Computed values

* trigonal Cd₃ZnMg₂SSe₅ [P3m1, trigonal]: PET-OMAD-S (machine-learned potential) cell volume per atom 25.9 Å³/atom
* trigonal Ag₂Au [P-3m1, trigonal]: DFT-PBEsol (remark: without LO-TO splitting) highest optical phonon frequency at Γ 165 cm^-1